First-principles data

| Formula | Symmetry | Case | Functional | Result |
|---|---|---|---|---|
| BAlPSb | Pmm2 | - | PET-MAD-S 1.6 (machine-learned potential) | enthalpy of formation 0.02 eV per atom |
| InSc2AlN4 | P-4m2 | uniaxial strain ε = -1.5% along [100] | MACE-MPA-0 (machine-learned potential) | cell volume per atom 13.8 Å^3/atom |
| CdSn5O6 | Cm | - | PBE+D3(BJ) | lattice parameter a 10.31 angstrom; cell length b 5.457 angstrom; c 7.667 angstrom; volumetric mass density 6.394 g/cm3; nearest-neighbor distance averaged over all atoms 2.202 angstrom; β (conventional cell) 105.1 ° |
| Li2AuGe | F-43m | - | DFT-r2SCAN | enthalpy of formation -0.50 eV per atom |